Computed values

crystal  case  theory  remark  result
hydroxylated α-cristobalite SiO2(101) (4.9 OH/nm², single silanols)  etch step (*O)SiF3 + HF(g) + MeOH(g) → *OH + CH3OH(g) + SiF4(g) (HF breaking the last Si-O back bond, with MeOH as the proton's relay; once the site has reacted with 2 HF), 1.63 nm² supercell  transition-state theory on rev-vdW-DF2//r2SCAN+rVV10  r2SCAN+rVV10 missed its lab check on barriers; the products lie above the transition state; the saddle may be that of another motion  log10 of the rate constant of crossing the barrier in s⁻¹ (from the adsorbed state, 25 °C) 0.9; log10 of the rate constant of crossing the barrier in s⁻¹ (from the adsorbed state, 250 °C) 5.4; log10 of the rate constant of crossing the barrier in s⁻¹ (from the adsorbed state, 600 °C) 7.8
bare β-Si3N4(0001)  reaction SiH(NMe2)3 → SiH(NMe2)2* + NMe2* (dissociative adsorption), 1.50 nm² cell  transition-state theory on r2SCAN+rVV10  this method missed its lab check on barriers; a higher saddle may lie on the way  log10 of the rate constant of crossing the barrier in s⁻¹ (from the adsorbed state, 100 °C) -3.0; log10 of the rate constant of crossing the barrier in s⁻¹ (from the adsorbed state, 200 °C) 0.5; log10 of the rate constant of crossing the barrier in s⁻¹ (from the adsorbed state, 300 °C) 2.8; log10 of the rate constant of crossing the barrier in s⁻¹ (from the adsorbed state, 400 °C) 4.4
Si(100)-(2×1), with one H on each dimer atom  reaction Si-H* + AlCl3 → Si-Cl* + AlHCl2 (ligand's swap with surface hydrogen), 1.18 nm² cell  transition-state theory on HSE06-D3(BJ)//r2SCAN+rVV10  not checked against measurements; the products lie above the transition state  log10 of the rate constant of crossing the barrier in s⁻¹ (from the adsorbed state, 400 °C) 6.2
clean Ge(3 ML)/Si(001)-(2×1)  reaction SiH4(g) → SiH3* + H* (dissociative adsorption) at the two atoms of one dimer (bare Ge and bare Ge), surface cell area 2.36 nm²  transition-state theory on rev-vdW-DF2//r2SCAN+rVV10  r2SCAN+rVV10 missed its lab check on barriers  log10 of the rate constant of crossing the barrier in s⁻¹ (from the adsorbed state, 800 °C) 8.4